We ran PBE on Sn4GeC3 [P-43m] and found that its energy of mixing from SnC and SnGe in the F-43m structure is 218.8 meV/atom.